amorphous phase of In-Ga-Zn-O with 1:1:4 cation stoichiometry, Zn atom (bonded to 4 O; 3.04 Å from the defect) at interstitial H (charge -1; as H on metal; nearest metals In at 1.8 Å, In at 2.0 Å, Zn at 3.0 Å, Zn at 3.0 Å and Zn at 3.2 Å) by r²SCAN (remark: such values missed their lab check; a learned potential made the glass; usually not the lowest form at this charge; includes a lasting rearrangement of the glass) → ⁶⁷Zn quadrupole coupling C_Q (eQV_zz/h) -9.4 MHz, electric-field-gradient (EFG) asymmetry η 0.39
amorphous In-Ga-Zn oxide (In:Ga:Zn = 5:1:3), Zn atom (bonded to 4 O at 1.89 to 2.00 Å), defect-free, quenched sample 1 by r²SCAN (remark: such values missed their lab check; a learned potential made the glass) → ⁶⁷Zn quadrupole coupling C_Q (eQV_zz/h) 21.2 MHz, electric-field-gradient (EFG) asymmetry η 0.63
amorphous ternary oxide containing indium and zinc in a mole ratio of 1 to 1, Zn atom (with a share of the trapped electrons; neighbours O at 1.93, 1.94 and 2.04 Å; nearest metal In at 2.82 Å; 1.92 Å from the defect) at an O vacancy (charge 0; the missing O was bonded to 3 In and 1 Zn; nearest metals Zn at 1.9 Å, In at 2.1 Å, In at 2.2 Å, In at 2.7 Å and Zn at 3.3 Å) by r²SCAN (remark: such values missed their lab check; a learned potential made the glass; the structure isn't a minimum in HSE06; it may ionize in a larger cell) → ⁶⁷Zn quadrupole coupling C_Q (eQV_zz/h) 30.3 MHz, electric-field-gradient (EFG) asymmetry η 0.36
amorphous In-Ga-Zn oxide (In:Ga:Zn = 1:3:2), Zn atom (bonded to 4 O at 1.89 to 2.07 Å), defect-free, quenched sample 2 by LAK on r²SCAN geometries (remark: such values missed their lab check; a learned potential made the glass) → ⁶⁷Zn quadrupole coupling C_Q (eQV_zz/h) 22.1 MHz
InGaZnO$_{4}$ (amorphous, low density, 4.75 g/cm³), Zn atom (bonded to 4 O at 1.89 to 2.06 Å), defect-free, quenched sample 3 by r²SCAN with semicore states (remark: such values missed their lab check; a learned potential made the glass) → ⁶⁷Zn quadrupole coupling C_Q (eQV_zz/h) 27.0 MHz
amorphous ternary oxide containing gallium and zinc in a mole ratio of 1 to 5, Zn atom (bonded to 4 O; 2.60 Å from the defect) at interstitial H (charge -1; as H on metal; nearest metals Zn at 1.6 Å, Zn at 1.8 Å, Zn at 2.6 Å, Ga at 2.9 Å and Zn at 3.2 Å) by HSE06 on r²SCAN geometries (remark: such values missed their lab check; a learned potential made the glass; usually not the lowest form at this charge) → ⁶⁷Zn quadrupole coupling C_Q (eQV_zz/h) 24.2 MHz
amorphous phase of In-Ga-Zn-O with 3:1:2 cation stoichiometry, Zn atom (bonded to 4 O; 3.66 Å from the defect) at interstitial H (charge -1; as H on metal; nearest metals In at 1.7 Å, In at 3.1 Å, In at 3.3 Å, Ga at 3.6 Å and Zn at 3.7 Å) by LAK on r²SCAN geometries (remark: such values missed their lab check; a learned potential made the glass; usually not the lowest form at this charge) → ⁶⁷Zn quadrupole coupling C_Q (eQV_zz/h) 28.2 MHz
amorphous In-Ga-Zn oxide (In:Ga:Zn = 1:1:2), Zn atom (bonded to 4 O at 1.94 to 2.05 Å), defect-free, quenched sample 1 by LAK on r²SCAN geometries (remark: such values missed their lab check; a learned potential made the glass) → ⁶⁷Zn quadrupole coupling C_Q (eQV_zz/h) 18.2 MHz
amorphous ternary oxide containing indium and zinc in a mole ratio of 1 to 3, Zn atom (neighbours O at 1.97, 1.99 and 2.03 Å; H at 1.59 Å; nearest metal Zn at 2.75 Å; 1.59 Å from the defect) at an O vacancy holding one H (charge -1; as H on metal; the missing O was bonded to 1 In and 3 Zn; nearest metals Zn at 1.5 Å, Zn at 1.7 Å, Zn at 1.8 Å, Zn at 2.6 Å and Zn at 2.9 Å) by LAK on r²SCAN geometries (remark: such values missed their lab check; a learned potential made the glass; metals trap two of the electrons, and in HSE06 such forms are almost never as stable as charge +1) → ⁶⁷Zn quadrupole coupling C_Q (eQV_zz/h) -23.4 MHz, electric-field-gradient (EFG) asymmetry η 0.17
amorphous ternary oxide containing indium and zinc in a mole ratio of 1 to 5, Zn atom (bonded to 5 O at 1.95 to 2.38 Å), defect-free, quenched sample 1 by r²SCAN (remark: such values missed their lab check; a learned potential made the glass) → ⁶⁷Zn quadrupole coupling C_Q (eQV_zz/h) 23.0 MHz, electric-field-gradient (EFG) asymmetry η 0.84
amorphous phase of In-Ga-Zn-O with 5:1:6 cation stoichiometry, Zn atom (bonded to 4 O at 1.92 to 2.03 Å), defect-free, quenched sample 2 by r²SCAN with semicore states (remark: such values missed their lab check; a learned potential made the glass) → ⁶⁷Zn quadrupole coupling C_Q (eQV_zz/h) 28.4 MHz
amorphous Ga-Zn oxide (Ga:Zn = 1:1), Zn atom (bonded to 5 O at 2.03 to 2.21 Å), defect-free, quenched sample 2 by r²SCAN with semicore states (remark: such values missed their lab check; a learned potential made the glass) → ⁶⁷Zn quadrupole coupling C_Q (eQV_zz/h) 13.9 MHz